DFT results

Si(001)-(2×1) with all other surface sites capped by Cl, reaction AsH3(g) → AsH2* + H* (dissociative adsorption) at the two atoms of one dimer (bare Si and bare Si), surface supercell of 2.36 nm² / HSE06-D3(BJ)//r2SCAN+rVV10 (remark: not checked against measurements) / energy of adsorption before reaction, with negative values for bound states: -1.39 eV / overall reaction energy, from the separated reactants to the product: -2.76 eV
(101) surface of α-cristobalite SiO2 with a single-silanol density of 4.9 nm⁻², etch step (*O)3Si(SH) + HF(g) → (*O)2SiF(SH) + *OH (HF breaking the Si-O back bond), in-plane cell area of 1.63 nm² / RPBE//r2SCAN+rVV10 (remark: not checked against measurements) / energy change on adsorption of the intact reactant (negative if bound): -0.31 eV / energy of the product state with respect to the non-interacting reactants: 1.21 eV / reaction energy from separated reactants to product at the most favorable site found: -0.10 eV
Si0.5Ge0.5(100)-(2×1), with one H on each dimer atom, etch step (*GeH)(*Si)2SiH + HF(g) → (*Si)2SiHF + *GeH2 (HF breaking the Si-Ge dimer bond), at the Si that starts bonded to H at 1.49, Si at 2.35, Si at 2.36 and Ge at 2.46 Å, whose 2.46 Å bond breaks, 1.22 nm² cell / RPBE//r2SCAN+rVV10 (remark: not checked against measurements; one random arrangement of the alloy) / energy change on adsorption of the intact reactant (negative if bound): 0.03 eV / energy of the product state with respect to the non-interacting reactants: -0.72 eV